hydroxyl-covered monoclinic ZrO₂(-111) with a bridging OH density of 4.5 × 10¹⁴ cm⁻², surface Zr atom (bonded to 6 O, and to N of the adsorbate; 1.3 Å below the adsorbate-free surface's top heavy atom) beside the adsorbed product of the step O-H* + O-Hf(NEtMe)3* → (O)2Hf(NEtMe)2* + HNEtMe (earlier: Hf(NEtMe)4 binds at O-H and loses NEtMe as HNEtMe), adsorbed at a surface density of 0.75 × 10¹⁴ per cm² by PBEsol ΔSCF on r2SCAN+rVV10 geometries (remark: its lab check passed, but had no case like this; the product may have lower forms; less sure for a transition metal in a compound) => ΔBE(Zr 3d5/2) vs. the substrate peak -0.10 eV